Calculated properties

We ran r²SCAN on an O atom (bonded to 1 In, 2 Ga and 1 Zn; to 2 Ga and 1 Zn without the defect; 3.08 Å from the defect) at interstitial H (charge -1; as a hydroxyl; nearest metals Ga at 2.4 Å, Ga at 2.5 Å, Ga at 2.7 Å, In at 2.8 Å and Ga at 2.9 Å) in a-InGaZnO4 (remark: such values missed their lab check; a learned potential made the glass; it may ionize in a larger cell; metals trap two of the electrons, and in HSE06 such forms are almost never as stable as charge +1) and found that its ¹⁷O quadrupole coupling constant (C_Q) is -1.77 MHz and its quadrupole asymmetry parameter η is 0.68.